Simulation summary

tetragonal tin monophosphide (structure optimized with r2SCAN) was studied in r2SCAN + Boltzmann transport with a constant relaxation time (remark: this method missed its lab check on Hall coefficients for a constant mean free path; so anisotropic that a polycrystal's value can lie far from the mean), where its ordinary weak-field Hall coefficient at 295 K (negative if electron-like) (field along a) equals -3.31 ×10⁻¹⁰ m³/C, its ordinary weak-field Hall coefficient at 295 K (negative if electron-like) (field along c) equals -2.23 ×10⁻¹⁰ m³/C and its ordinary weak-field Hall coefficient at 295 K (negative if electron-like) (averaged over directions) equals -2.95 ×10⁻¹⁰ m³/C.
cubic Cu2ScAl in Fm-3m, No. 225 was studied in r2SCAN + Boltzmann transport with electron-phonon scattering (remark: this method missed its lab check on Hall coefficients for a constant mean free path; may not be converged), where its ordinary weak-field Hall coefficient at 295 K (negative if electron-like) equals 0.274 ×10⁻¹⁰ m³/C and its phonon-limited Hall mobility at 295 K equals 2.1 cm²/(V s).
hexagonal Zr2NiAs2 in P63/mmc, No. 194 (structure optimized with r2SCAN) was studied in r2SCAN + Boltzmann transport with a constant mean free path (remark: this method missed its lab check), where its ordinary weak-field Hall coefficient at 295 K (negative if electron-like) (field along a) equals -25.7 ×10⁻¹⁰ m³/C, its ordinary weak-field Hall coefficient at 295 K (negative if electron-like) (field along c) equals -28.1 ×10⁻¹⁰ m³/C and its ordinary weak-field Hall coefficient at 295 K (negative if electron-like) (averaged over directions) equals -26.5 ×10⁻¹⁰ m³/C.
Within r2SCAN + Boltzmann transport with a constant mean free path, orthorhombic TiNiSi in Pnma (r2SCAN structure, axes b < a < c) (remark: this method missed its lab check; the bands' parts of the mean Hall coefficient nearly cancel, so unequal scattering could change even its sign) is found to have an ordinary weak-field Hall coefficient at 295 K (negative if electron-like) (field along a) of -136 ×10⁻¹⁰ m³/C, an ordinary weak-field Hall coefficient at 295 K (negative if electron-like) (field along b) of 49.1 ×10⁻¹⁰ m³/C, an ordinary weak-field Hall coefficient at 295 K (negative if electron-like) (field along c) of 37.5 ×10⁻¹⁰ m³/C and an ordinary weak-field Hall coefficient at 295 K (negative if electron-like) (averaged over directions) of -16.4 ×10⁻¹⁰ m³/C.